DFT results

The (110) surface of LiAg2Cd in P4/mmm (6.8 Å film) was studied in PET-MAD-S 1.6 (machine-learned potential), where its surface energy γ equals 0.8 J/m².

Within DFT (r2SCAN), BaPtSi3 (100) in I4mm (6.6 Å film) (remark: doubtful) is found to have a near-Fermi-level density of states (DOS, window half-width ≈ 0.2 eV) of 0.487 states/eV per atom.

Within AM05, MnP-type FeP in Pnma (remark: not the ground state) is found to have a magnetic moment per atom of 0.2 Bohr magnetons per atom.

Within DFT (LDA), a sheet of BiSbI6 is found to have a theoretical energy gap of 2.3 eV.

Within DFT-PBEsol, sylvite (ClK) is found to have a mean clamped-ion dielectric constant of 2.317, a mean long-wavelength refractive index of 1.522 and a Δn (ne − no) of 0.000. Experiment gives ClK (Fm-3m) an electronic permittivity of 2.13 (NaCl type) and a refractive index of 1.49 (at 1064 nm).

Within DFT (r2SCAN), monoclinic NaNiO2 (100) (5.0 Å film) is found to have a mean NN distance of 1.923 angstrom, a film thickness t from the outermost nuclear positions of 4.857 angstrom and a shortest interatomic distance d_min of 1.814 angstrom.

Within DFT-PBEsol, a substitutional Ni dopant (Ni_Cu) in fcc Cu (1 in 27) is found to have a near-Fermi-level density of states (DOS, window half-width ≈ 0.4 eV) of 0.323 states/eV per atom.

ordered Al0.75In0.25As0.25Sb0.75 (11-20) in R3m (4.3 Å film) was studied in DFT-PBEsol, where its ionization potential equals 4.3 eV.

Mg6TeSeO12 in R-3 was studied in PBE+D2, where its theoretical energy gap equals 2.7 eV.

Within MS2, a neutral Mo self-interstitial (Mo_i) in C2MoSi in R3m (28-atom cell) is found to have a near-Fermi-level density of states (DOS, window half-width ≈ 0.4 eV) of 0.384 states/eV per atom.

A neutral vacancy on the As sublattice (V_As) in ordered In0.25Ga0.75P0.75As0.25 in P3m1 (32-atom cell) was studied in MS2 (remark: doubtful), where its total magnetization of the cell equals 0.071 Bohr magnetons and its highest spin magnetic moment among all atomic sites equals 0.007 Bohr magnetons.

Within r2SCAN+D3(BJ), Hf2Pd (100) in I4/mmm (6.5 Å film) is found to have a near-Fermi-level density of states (DOS, window half-width ≈ 0.2 eV) of 0.592 states/eV per atom.

O on the N site (O_N) (next to 3 Hf and 3 Zr) in HfN3TiZr in P3m1 (1 in 12) was studied in MACE-MPA-0 (machine-learned potential), where its substitutional energy equals -1.4 eV.

Within MS2, neutral Li in an interstitial position (Li_i) in tausonite (O3SrTi) (40-atom cell, from the pure elements) (remark: doubtful: it includes the strain energy of another functional's geometry) is found to have a ΔEf of 1.2 eV.

Neutral antisite In on the Ag sublattice (In_Ag) in AgInSe2 in P4/nmm (32-atom cell) was studied in DFT-PBE, where its near-Fermi-level density of states (DOS, window half-width ≈ 0.4 eV) equals 0.278 states/eV per atom.

cubic F2Sr (110) (8.0 Å film) was studied in HSE06@PBE, where its theoretical energy gap equals 7.6 eV.